[r²SCAN+rVV10] palladium(II) disulfate (Cmcm): magnetic moment per atom = 0.0 μB per atom
[r²SCAN+rVV10] RbSn₂As₂ (rubidium tin arsenide) (P-3m1): magnetic moment per atom = 0.0 μB per atom